Calculated properties

The 96 O atoms in low-density a-InGaZnO4 model with ρ = 5.24 g·cm⁻³ (undefected host, quenched structure no. 6) was studied in r²SCAN with semicore states (remark: such values missed their lab check; a learned potential made the glass), where its mean size of the quadrupole coupling C_Q of ¹⁷O (over all) equals 3.96 MHz, its mean size of the quadrupole coupling C_Q of ¹⁷O (over the 61 bonded to 3 metals) equals 4.72 MHz and its mean size of the quadrupole coupling C_Q of ¹⁷O (over the 35 bonded to 4 metals) equals 2.65 MHz.
Within HSE06 on r²SCAN geometries, the 96 O atoms in amorphous In-Ga-Zn-O (In:Ga:Zn = 5:1:3) (undefected host, quenched structure no. 1) (remark: such values missed their lab check; a learned potential made the glass) is found to have a mean size of the quadrupole coupling C_Q of ¹⁷O (over all) of 2.93 MHz, a mean size of the quadrupole coupling C_Q of ¹⁷O (over the 23 bonded to 3 metals) of 4.35 MHz and a mean size of the quadrupole coupling C_Q of ¹⁷O (over the 73 bonded to 4 metals) of 2.48 MHz.
The 99 O atoms in amorphous In-Ga-Zn-O (In:Ga:Zn = 1:2:1) (undefected host, quenched structure no. 2) was studied in DFT-r2SCAN (remark: such values missed their lab check; a learned potential made the glass), where its mean size of the quadrupole coupling C_Q of ¹⁷O (over all) equals 4.20 MHz, its mean size of the quadrupole coupling C_Q of ¹⁷O (over the 64 bonded to 3 metals) equals 4.87 MHz and its mean size of the quadrupole coupling C_Q of ¹⁷O (over the 35 bonded to 4 metals) equals 2.96 MHz.